CoPtTi2Zr2 in C2/m, (100) biaxial strain, ε = -1%
functional: EAM (force field)
E_strain: 1.817 meV/atom
average of the two in-plane principal stresses (tension taken as positive): -1.666 GPa

Co2Fe5Ni2Pd in P4/mmm, +1.5% axial strain in the [001] direction
functional: PBE
mean lateral strain ε_lat: -0.645 %